Calculated properties

Crystal & Case & Functional & Remark & Ce segregation energy relative to the film center, negative when favorable [eV per Ce] \\
\hline
substrate-free ZrO$_2$ film 6 cation layers thick, cut parallel to the (001) plane of the monoclinic P21/c crystal & 2×1 cell with bare faces: 1 Ce substituted for Zr, 54 Å² cell, dopant layer = 2nd cation layer from the surface & r2SCAN on r2SCAN+rVV10 geometries & the same calculation in r2SCAN+rVV10 missed its lab check & -0.336 \\